Computed values

[PET-OMat-S (machine-learned potential)] Co3PdMn4 (space group Im-3m): atomic volume = 12.5 Å^3/atom